Simulation summary

the triclinic barium silver fluoride BaAgF5(001) surface (No. 2) (7.6 Å thin film) was studied in HISS, where its computed band gap equals 4.36 eV. Within PBEsol+SOC, the monoclinic CuSr2P2O8(001) surface (No. 12) (6.3 Å thin film) (remark: not the ground state) is found to have an ionization potential of 5.44 eV. Within PET-OMAD-S (machine-learned potential), a bromine dopant on a sulfur site (site 5 of 5) in monoclinic Zr4S5SeTe2 (No. 6) (1 out of 15) (remark: doubtful: it includes the strain energy of another functional's geometry) is found to have a substitution energy of -0.18 eV. A neutral vacant nitrogen site (site 2 of 3) in tetragonal Ti5HfC3N3 (No. 99) (48 atoms per supercell, pure elements as reference) was studied in r²SCAN, where its formation energy equals 3.05 eV. the trigonal gallium aluminum arsenide GaAlAs2(11-20) surface (No. 164) (5.6 Å thin film) was studied in r²SCAN (remark: doubtful: the cell's symmetry or starting geometry may have kept it from a lower structure), where its density of states within about 0.2 eV of the Fermi level equals 0.453 states/eV per atom. Within HSE, the (10-10) surface of hexagonal La6RuSn2 intermetallic (No. 189) (21.8 Å thin film) is found to have a density of states within about 0.2 eV of the Fermi level of 0.800 states/eV per atom. A copper dopant on a silver site (site 2 of 2) in triclinic potassium silver cadmium selenide KAgCdSe2 (No. 2) (1 out of 6) was studied in GGA-PBEsol, where its lattice constant a equals 5.577 Å, its lattice constant b equals 7.088 Å, its lattice constant c equals 7.286 Å, its mean distance from the doped site to its 2 nearest neighbours equals 2.232 Å and its change in volume per atom equals -0.796 %. Within r²SCAN, the orthorhombic Hg4MgSTe4(100) surface (No. 44) (9.1 Å thin film) is found to have a computed band gap of 0.72 eV.